Simulation summary

DFT (r2SCAN) gives the P-for-Si substitution at the CoSi<sub>2</sub>(111)/3C-SiC(111) coincidence-lattice interface with Si/Si terminations (substituting on the most compressed Si site, one solute atom per 1.10 nm², matched at 9:13 surface cells, rotated by 13.9°, SiC strained by 1.5% and 1.5%) (remark: not checked against measurements; an idealized interface, with no sites tried inside the SiC) a ΔE<sub>seg</sub> from a substitutional site in bulk CoSi<sub>2</sub> (negative = attractive) of 0.14 eV.